DFT results

Y5BiSc2O12 (space group P1) by AM05 (remark: doubtful: it includes the strain energy of another functional's geometry) => formation energy -3.25 eV/atom
HfZr2SnSe8 (space group P-3m1), neutral vacancy on the Hf sublattice, 48-atom host supercell, chemical potentials taken from the elemental phases by r2SCAN+D3(BJ) (remark: doubtful: the cell, or its vacuum, may be too small for this result) => energy of formation 6.99 eV
VFeP (space group Pnma) by DFT (r2SCAN) => formation energy -0.71 eV/atom
InGaSb2 (space group Pmn21), substitutional Hg impurity at the In site (site 2 of 2), substituted fraction x = 1/8 by OFR2 (remark: doubtful: it includes the strain energy of another functional's geometry) => substitutional energy 0.78 eV
Ti3Pt (space group Pm-3n), Cd substituting for Ti, 4.17% Cd by TASK => average DOS within approximately ±0.4 eV of the Fermi level 0.994 states/eV per atom
MnFe2Co (space group Pmm2), (110) slab, 7.9 Å slab by MEAM (force field) => specific surface energy 2.07 J m-2
In2Al2BAs2P3 (space group Cm) by DFT (r2SCAN) => CBM effective mass 0.37 m_e
zinc-blende GaP (space group F-43m), Se substituting for Ga, 1 in 16 by DFT (PBEsol) => net magnetic moment of the simulation cell (spin only) 1 Bohr magnetons, highest spin magnetic moment among all atomic sites 0.238 Bohr magnetons
HfZrO4 (space group P-4m2), Ta substituting for Hf, under +1.2% of biaxial strain in the (001) plane, 12.5% Ta by DFT (PBEsol) => net magnetic moment of the simulation cell (spin only) 0.923 Bohr magnetons
Ta5Nb2Ni6 (space group R-3m), (10-11) slab, 8.3 Å slab by HISS (remark: doubtful: it includes the strain energy of another functional's geometry) => specific surface energy 2.97 J m-2
HfRh2Ga (space group P4/mmm) by DFT (r2SCAN) => a-axis lattice constant 4.186 Å, unit-cell parameter c 3.499 Å
Ba2CuGe3 (space group Fmmm) by DFT (r2SCAN) => a-axis lattice constant 8.598 Å, lattice constant b 10.01 Å, unit-cell parameter c 14.89 Å